Calculated properties

We ran PBEsol on HSE06 geometries on a vanadium-for-silicon substitution paired with a beryllium-for-silicon substitution in 4H-SiC (4H polytype, charge 0, spin 1/2, on the hexagonal site of Si and the quasi-cubic site of Si, about C1 symmetry, nucleus: Si with 4 C at 1.86 to 1.90 Å, 1.86 Å from the atom with the most spin, the highest in isotropic coupling's size of 3 such) (remark: the isotropic part lacks core polarization) and found that its isotropic ²⁹Si hyperfine coupling a is 16.9 MHz and its axial ²⁹Si hyperfine coupling b (A∥ = a + 2b) is -1.27 MHz.

We ran r2SCAN on HSE06 geometries on the tellurium-tellurium pair (Te_Si–Te_Si) in c-Si (charge +1, spin 1/2, about C3v symmetry, nucleus: Si with 4 Si at 2.36 Å, 4.48 Å from the atom with the most spin, mean of 3 alike) (remark: probably depends on the cell's size; the isotropic part lacks core polarization) and found that its isotropic ²⁹Si hyperfine coupling a is -18.5 MHz and its axial ²⁹Si hyperfine coupling b (A∥ = a + 2b) is 0.13 MHz.